Computed values

| compound | space group | functional | result |
|---|---|---|---|
| triclinic C9H11BO4 | #2 | r²SCAN+rVV10 | effective hole mass along a direction tilted 5° from the normal to the b–c plane 5.2 mₑ; hole effective mass at 6° from [011] 7.4 mₑ |
| orthorhombic AlCa3P3 | #64 | DFT-r2SCAN | m_h* along c 1.0 mₑ; hole effective mass along the b axis 1.7 mₑ; hole effective mass along the a axis 1.8 mₑ |
| monoclinic LiMoO6As | #4 | DFT-r2SCAN | hole effective mass along the a axis 1.1 mₑ; hole effective mass along the b axis 4.2 mₑ |
| rhombohedral NaK4I5 | #166 | r²SCAN+rVV10 | effective hole mass parallel to the ab plane 3.7 mₑ; m_h* along c 8.1 mₑ |